damiaoite (PtIn2) | LDA | density of states within about 0.2 eV of the Fermi level 0.404 states/eV per atom | mean Fermi velocity 10.78 10⁵ m/s
NbTiV2Si4 (space group Pmmm) | r2SCAN | density of states within about 0.2 eV of the Fermi level 0.622 states/eV per atom
B2 MgSc (space group Pm-3m) | r2SCAN | density of states within about 0.2 eV of the Fermi level 1.065 states/eV per atom | mean Fermi velocity 3.623 10⁵ m/s
Pt6HfSi2 (space group P-6), at 9 GPa | TPSS | density of states within about 0.2 eV of the Fermi level 0.187 states/eV per atom
C15 YAl2, on the lattice of LuAl2 | AM05 | density of states within about 0.2 eV of the Fermi level 0.645 states/eV per atom
MoSi2-type Au2Al | revPBE | density of states within about 0.2 eV of the Fermi level 0.236 states/eV per atom | mean Fermi velocity 11.64 10⁵ m/s
K2TaBiO6 (space group P4/mmm) | r2SCAN (remark: doubtful) | density of states within about 0.2 eV of the Fermi level 0.085 states/eV per atom
SrFePt (space group Imma), +1.2% uniaxial strain along [100] | PBEsol | density of states within about 0.2 eV of the Fermi level 0.808 states/eV per atom | spin polarisation near the Fermi level -53.86 % | largest spin moment on one atom 2.639 μB | energy relative to the unstrained cell 0.932 meV/atom | uniaxial stress, positive in tension 1.155 GPa
NbWCO (space group Pmma), on the lattice of NbWCN | SCAN | density of states within about 0.2 eV of the Fermi level 0.447 states/eV per atom
SnSi3CGe3 (space group Amm2), -2% uniaxial strain along [010] | PW91+SOC | density of states within about 0.2 eV of the Fermi level 0.241 states/eV per atom
TaW (space group P2/m), -0.5% uniaxial strain along [100] | PBEsol | density of states within about 0.2 eV of the Fermi level 0.738 states/eV per atom | energy relative to the unstrained cell 0.285 meV/atom | uniaxial stress, positive in tension -1.025 GPa
ZrTe2 (space group P-3m1), +1.5% biaxial strain in the (0001) plane | PBE+D3(BJ) | density of states within about 0.2 eV of the Fermi level 0.319 states/eV per atom | mean Fermi velocity 4.937 10⁵ m/s | energy relative to the unstrained cell 3.305 meV/atom | mean in-plane stress, positive in tension 1.217 GPa
Ge2SbGaTe5 (space group P3m1), -1.6% biaxial strain in the (0001) plane | LDA | density of states within about 0.2 eV of the Fermi level 0.329 states/eV per atom | energy relative to the unstrained cell 3.562 meV/atom | mean in-plane stress, positive in tension -1.313 GPa
face-centered cubic Pt | PBEsol | density of states within about 0.2 eV of the Fermi level 1.784 states/eV per atom | mean Fermi velocity 4.312 10⁵ m/s | shear modulus (Hill average) 67.10 GPa | Young's modulus (Hill average) 186.8 GPa | elastic constant C11 358.6 GPa | elastic constant C12 253.3 GPa [experiment: shear modulus 61 GPa (polycrystal, 291 K, pure, cast), Young's modulus 168 GPa (fcc), C11 346.7 GPa (cubic, single crystal), C12 251 GPa (fcc)]
CoNi3Al4 (space group P4/mmm), at 1.5 GPa | PBEsol | density of states within about 0.2 eV of the Fermi level 0.469 states/eV per atom
Ag3Cu3Sn2 (space group Pmm2), +1.5% biaxial strain in the (001) plane, other dimensions held | revPBE+D3(BJ) | density of states within about 0.2 eV of the Fermi level 0.263 states/eV per atom